* monoclinic HfO₂, magnesium-hydrogen pair (Mg_Hf–Hᵢ), μ_tot(q = 0) = 1 μB, μ_tot(q = -1) = 0 μB: DD-r2SCAN (remark: one charge is never the lowest (negative U); such values missed their lab check) classical (Franck-Condon) emission energy for radiative electron capture at charge 0 3.74 eV
* c-Si, aluminum-carbon pair (Al_Si–Cᵢ), overall spin moment 1 μB when the defect charge is 0, 0 μB when it is -1, metastable arrangement when it is -1: HSE (remark: such energies were too low in their lab check) classical (Franck-Condon) emission energy for radiative electron capture at charge 0 0.13 eV, optical ionization energy (vertical) for electron detrapping from charge -1 0.32 eV, vertical optical emission energy, defect to valence band, charge -1 before capture 0.82 eV, vertical valence-band-to-defect transition energy, initial charge 0 1.01 eV
* wurtzite GaN in P6₃mc, hexagonal, magnesium-zinc pair (MgGa–ZnGa), μ_tot(q = 0) = 2 μB, μ_tot(q = -1) = 1 μB: DD-r2SCAN (remark: such values missed their lab check) classical (Franck-Condon) emission energy for radiative electron capture at charge 0 3.05 eV, vertical valence-band-to-defect transition energy, initial charge 0 0.64 eV
* alpha-Al2O3 in R-3c, N on O's site next to a vacancy of O, net spin 1 μB at charge 0 and 0 μB at charge -1: HSE (remark: such energies were too low in their lab check) classical (Franck-Condon) emission energy for radiative electron capture at charge 0 1.87 eV, optical ionization energy (vertical) for electron detrapping from charge -1 5.12 eV, vertical optical emission energy, defect to valence band, charge -1 before capture 3.00 eV, vertical valence-band-to-defect transition energy, initial charge 0 6.24 eV
* zinc-blende GaAs in F-43m, Zn on Ga's site next to a vacancy of Ga, net spin 1 μB at charge -1 and 0 μB at charge -2: r²SCAN (remark: the same atoms are lower as another defect; the spin is unsure; the pair isn't bound at some charges; such energies were too low in their lab check) classical (Franck-Condon) emission energy for radiative electron capture at charge -1 0.44 eV, vertical valence-band-to-defect transition energy, initial charge -1 0.52 eV
* diamond-cubic Ge in Fd-3m, cubic, arsenic-vacancy pair (AsGe–VGe), μ_tot(q = -1) = 0 μB, μ_tot(q = -2) = 1 μB: HSE (remark: the spin is unsure; depends on the cell's size; such energies were too low in their lab check) classical (Franck-Condon) emission energy for radiative electron capture at charge -1 0.31 eV, optical ionization energy (vertical) for electron detrapping from charge -2 0.44 eV, vertical optical emission energy, defect to valence band, charge -2 before capture 0.35 eV, vertical valence-band-to-defect transition energy, initial charge -1 0.48 eV
* monoclinic ZnGaInO₄ in P2/m, monoclinic, nitrogen-zinc pair (NO–ZnGa), with an ordered cation distribution, O site with local environment 2 Ga + 2 Zn, mean neighbour distance 1.99 Å, net spin moment 2 μB when the charge is +2 and 1 μB when it is +1, in a metastable geometry when it is +2: HISS (remark: one charge is never the lowest (negative U); such values missed their lab check) classical (Franck-Condon) emission energy for radiative electron capture at charge +2 0.79 eV, optical ionization energy (vertical) for electron detrapping from charge +1 3.82 eV, vertical optical emission energy, defect to valence band, charge +1 before capture 0.22 eV, vertical valence-band-to-defect transition energy, initial charge +2 3.25 eV
* zinc-blende InP in F-43m, cubic, platinum incorporated on the indium sublattice (PtIn), μ_tot(q = +1) = 2 μB, μ_tot(q = 0) = 3 μB: DD-r2SCAN (remark: the spin is unsure; such values missed their lab check) classical (Franck-Condon) emission energy for radiative electron capture at charge +1 1.01 eV, optical ionization energy (vertical) for electron detrapping from charge 0 1.26 eV, vertical optical emission energy, defect to valence band, charge 0 before capture 0.22 eV, vertical valence-band-to-defect transition energy, initial charge +1 0.47 eV